DFT results

[PBEsol+U+V (U and V by linear response)] RbCoF3 (rubidium cobalt fluoride) (Pm-3m): fundamental gap from Hubbard-corrected PBEsol (PBEsol+U+V) = 5.61 eV
[PBEsol+U+V (U and V by linear response)] rutile FeF2 (P4_2/mnm): fundamental gap from Hubbard-corrected PBEsol (PBEsol+U+V) = 3.97 eV
[PBEsol+U+V (U and V by linear response)] Mn4AsCl5 (C2/m), element: Mn: fundamental gap from Hubbard-corrected PBEsol (PBEsol+U+V) = 1.71 eV
[PBEsol+U+V (U and V by linear response)] rhombohedral FeF3 (R-3c): fundamental gap from Hubbard-corrected PBEsol (PBEsol+U+V) = 4.77 eV
[PBEsol+U+V (U and V by linear response)] Li5Al3V2O10 (lithium aluminum vanadium oxide) (C2/m), element: V: fundamental gap from Hubbard-corrected PBEsol (PBEsol+U+V) = 3.73 eV
[PBEsol+U+V (U and V by linear response)] Mn2SiO4 (Fddd), element: Mn: fundamental gap from Hubbard-corrected PBEsol (PBEsol+U+V) = 2.76 eV